First-principles data

formula; symmetry; case; theory; electronic density of states near the Fermi level (within about 0.4 eV) [states/eV per atom]
Zr3Ta5N6; C2/m; on the lattice of Ta5Nb3N6; r2SCAN+SOC; 0.380
Ti4NbMo3Fe4; P2/m; at 16 GPa; r2SCAN-L; 0.990
Zr5VC6; C2/m; -; OFR2; 0.282
Ti5W3C2N2; C2; -; DFT-r2SCAN; 0.566